Computed values

Compound, System, Theory, Remark, Result
Cu(111)/bcc Ta(110) CSL heterointerface containing Sb, "one solute atom per 0.78 nm², with Ta strained 3.1% and -2.7% to fit a 14:10 surface-cell match at 10.2° rotation", r²SCAN, "not checked against measurements; an idealized interface, with no sites tried inside the Ta; the conductor would break within itself first", "ΔE_seg^s, bulk Cu substitutional site → Cu fracture surface (negative if segregation is favored) -1.92 eV"
ruthenium at the coherent interface between copper (111) and bilayer hexagonal BN, "interfacial solute density of one atom per 0.66 nm², 1:1 surface cells in coincidence at 0°, BN side strained by 0.7% and 0.7%", r²SCAN+rVV10, "not checked against measurements; an idealized interface, with no sites tried inside the BN; includes a transfer of charge that parted faces wouldn't have", "E_seg,FS (solute, bulk Cu substitutional site to BN fracture surface, negative if bound) 4.68 eV"
hafnium at the Σ17 (410)[001] symmetric tilt boundary in face-centered cubic copper, one impurity atom per 0.79 nm², r²SCAN, not checked against measurements, E(solute at its most stable site on either fracture surface) − E(solute on a substitutional site in bulk Cu) -0.32 eV